First-principles data

WMoTeSeS2 (space group P3m1) was studied in r2SCAN+rVV10, where its nearest-neighbour Mo–S distance equals 2.43 Å, its nearest-neighbour W–S distance equals 2.43 Å, its nearest-neighbour Mo–Se distance equals 2.52 Å and its nearest-neighbour W–Te distance equals 2.69 Å.
Within r2SCAN, rhombohedral CuSi64 (space group R-3m, rhombohedral) is found to have a d_NN(Si–Si) of 2.34 Å and a nearest-neighbour Cu–Si distance of 2.35 Å.
Y4IrCu3 (space group Pmm2) was studied in r2SCAN, where its d_NN(Cu–Cu) equals 2.60 Å, its nearest-neighbour Ir–Cu distance equals 2.69 Å, its nearest-neighbour Y–Cu distance equals 2.86 Å and its nearest-neighbour Y–Ir distance equals 2.86 Å.
Within r2SCAN+rVV10, tetragonal TlGdOSe (space group P4/nmm, tetragonal) is found to have a nearest-neighbour Gd–O distance of 2.25 Å and a nearest-neighbour Tl–Se distance of 3.20 Å.
tetragonal KTaCl2F4 (space group P42/mcm, tetragonal) was studied in r2SCAN, where its nearest-neighbour Ta–F distance equals 1.90 Å, its nearest-neighbour Ta–Cl distance equals 2.37 Å and its nearest-neighbour K–F distance equals 3.00 Å.
hexagonal CaP (space group P-6m2, hexagonal) was studied in r2SCAN, where its d_NN(P–P) equals 2.35 Å and its nearest-neighbour Ca–P distance equals 2.83 Å.
monoclinic AuInTe4 (space group C2/m, monoclinic) was studied in r2SCAN+rVV10, where its nearest-neighbour Au–Te distance equals 2.65 Å and its nearest-neighbour In–Te distance equals 2.94 Å.
V4Rh4Pt5 (space group I4/m) was studied in r2SCAN, where its nearest-neighbour V–Rh distance equals 2.57 Å, its nearest-neighbour V–Pt distance equals 2.59 Å and its d_NN(Pt–Pt) equals 2.75 Å.
orthorhombic Hf3Pd2Si3 (space group Cmcm, orthorhombic) was studied in r2SCAN, where its d_NN(Si–Si) equals 2.32 Å, its nearest-neighbour Pd–Si distance equals 2.40 Å and its nearest-neighbour Hf–Si distance equals 2.73 Å.
monoclinic Ba6PtSb2N (space group P21/c, monoclinic) was studied in r2SCAN+rVV10, where its nearest-neighbour Ba–N distance equals 2.74 Å, its nearest-neighbour Ba–Pt distance equals 3.07 Å and its nearest-neighbour Ba–Sb distance equals 3.47 Å.
Within r2SCAN, orthorhombic V3InC (space group Cmcm, orthorhombic) is found to have a nearest-neighbour V–C distance of 1.98 Å and a nearest-neighbour V–In distance of 2.76 Å.
monoclinic W3Al2Si4 (space group C2, monoclinic) was studied in r2SCAN, where its nearest-neighbour W–Si distance equals 2.52 Å, its nearest-neighbour Al–Si distance equals 2.54 Å and its d_NN(Si–Si) equals 2.54 Å.
Within r2SCAN+rVV10, monoclinic RbBaVS4 (space group P21/m, monoclinic) is found to have a nearest-neighbour V–S distance of 2.13 Å, a nearest-neighbour Ba–S distance of 3.13 Å and a nearest-neighbour Rb–S distance of 3.41 Å.
KCu2TiCl8 (space group P-1) was studied in r2SCAN+U+rVV10, where its nearest-neighbour Cu–Cl distance equals 2.22 Å, its nearest-neighbour Ti–Cl distance equals 2.29 Å and its nearest-neighbour K–Cl distance equals 3.09 Å.
rhombohedral TiMoC2 (space group R-3m, rhombohedral) was studied in r2SCAN, where its nearest-neighbour Ti–C distance equals 2.16 Å and its nearest-neighbour Mo–C distance equals 2.18 Å.
LuCr4Al8 (space group I4/mmm) was studied in r2SCAN, where its d_NN(Cr–Cr) equals 2.59 Å, its nearest-neighbour Cr–Al distance equals 2.60 Å and its nearest-neighbour Lu–Al distance equals 3.11 Å.
Within r2SCAN+rVV10, tetragonal SrAgTe2 (space group I4/mmm, tetragonal) is found to have a nearest-neighbour Ag–Te distance of 2.91 Å, a d_NN(Te–Te) of 3.26 Å and a nearest-neighbour Sr–Te distance of 3.33 Å.
Within r2SCAN+U, triclinic Li4MnNb2WO12 (space group P1, triclinic) is found to have a nearest-neighbour W–O distance of 1.81 Å, a nearest-neighbour Nb–O distance of 1.86 Å, a nearest-neighbour Mn–O distance of 1.90 Å and a nearest-neighbour Li–O distance of 1.94 Å.
MgHfCoPt (space group F-43m) was studied in r2SCAN, where its nearest-neighbour Hf–Co distance equals 2.75 Å, its nearest-neighbour Mg–Co distance equals 2.75 Å and its nearest-neighbour Mg–Pt distance equals 2.75 Å.
Within r2SCAN+U, triclinic V2O3F2 (space group P-1, triclinic) is found to have a nearest-neighbour V–O distance of 1.67 Å and a nearest-neighbour V–F distance of 1.91 Å.
Within r2SCAN, tetragonal La3Pd7Ge2 (space group I4/mmm, tetragonal) is found to have a nearest-neighbour Pd–Ge distance of 2.48 Å and a nearest-neighbour La–Pd distance of 2.95 Å.
cubic Cr4RuIr (space group F-43m, cubic) was studied in r2SCAN, where its d_NN(Cr–Cr) equals 2.34 Å, its nearest-neighbour Cr–Ru distance equals 2.74 Å and its nearest-neighbour Cr–Ir distance equals 2.75 Å.
Within r2SCAN, Remeika phase Nd3Rh4Sn13 is found to have a nearest-neighbour Rh–Sn distance of 2.67 Å, a d_NN(Sn–Sn) of 2.99 Å and a nearest-neighbour Nd–Sn distance of 3.42 Å.
Within r2SCAN, tetragonal Pd2Ge (space group I4/mmm, tetragonal) is found to have a nearest-neighbour Pd–Ge distance of 2.53 Å.
tetragonal Au2SnSb (space group P4/mmm, tetragonal) was studied in r2SCAN, where its nearest-neighbour Au–Sb distance equals 2.85 Å and its nearest-neighbour Au–Sn distance equals 2.85 Å.
Within r2SCAN, tetragonal MgHf2Ir2 (space group P4/mbm, tetragonal) is found to have a nearest-neighbour Hf–Ir distance of 2.73 Å and a nearest-neighbour Mg–Ir distance of 2.99 Å.
monoclinic CaZn11Si (space group C2/m, monoclinic) was studied in r2SCAN, where its d_NN(Zn–Zn) equals 2.53 Å, its nearest-neighbour Zn–Si distance equals 2.56 Å and its nearest-neighbour Ca–Zn distance equals 3.12 Å.
Within r2SCAN, tetragonal VMoRu2 (space group P4/mmm, tetragonal) is found to have a nearest-neighbour V–Ru distance of 2.52 Å and a nearest-neighbour Mo–Ru distance of 2.79 Å.
Within r2SCAN, hexagonal CaPdPt3B (space group P6/mmm, hexagonal) is found to have a nearest-neighbour Pt–B distance of 2.18 Å, a nearest-neighbour Pd–Pt distance of 2.77 Å, a nearest-neighbour Ca–Pt distance of 3.11 Å and a nearest-neighbour Ca–Pd distance of 3.14 Å.
Within r2SCAN+U, monoclinic Li3Ni2PdO6 (space group C2/m, monoclinic) is found to have a nearest-neighbour Ni–O distance of 1.99 Å, a nearest-neighbour Pd–O distance of 2.00 Å and a nearest-neighbour Li–O distance of 2.10 Å.
trigonal Sc2CHF (space group P3m1, trigonal) was studied in r2SCAN, where its nearest-neighbour Sc–H distance equals 2.09 Å, its nearest-neighbour Sc–F distance equals 2.25 Å and its nearest-neighbour Sc–C distance equals 2.28 Å.
Within r2SCAN, Tl3Sc2CrS6 (space group C2/m) is found to have a nearest-neighbour Cr–S distance of 2.47 Å, a nearest-neighbour Sc–S distance of 2.59 Å and a nearest-neighbour Tl–S distance of 3.17 Å.